DFT results

A surface Zr atom (bonded to 6 O, and to S of the adsorbate; 1.2 Å below the adsorbate-free surface's top heavy atom) beside reacted MeSH (split into CH3S (on Zr) and H (on O)) on hydroxylated monoclinic ZrO2(-111), with 4.5 bridging OH per nm² (coverage 0.75 per nm²) was studied in PBEsol ΔSCF on r2SCAN+rVV10 geometries (remark: its lab check passed, but had no case like this; its calibration, in a metal, may not carry over; other products may be lower; less sure for a transition metal in a compound), where its core-level Zr 3d5/2 binding energy (from the vacuum level of the adsorbate-free surface, calibrated to one measured line) equals 185.72 eV. Within r2SCAN+rVV10//rev-vdW-DF2, the reaction NH3* → NH2* + H* on Mo(321) precovered with 9.0 C per nm² (1.11 nm² cell) (remark: the same calculation in rev-vdW-DF2 missed its lab check on clean surfaces' barriers; the surface itself rearranges; the search may have missed a lower arrangement of the layer; may include a further rebuilding of the surface) is found to have an activation barrier from the adsorbed reactant of 0.98 eV and an energy of the transition state less that on the clean surface, both relative to the gas of 0.22 eV.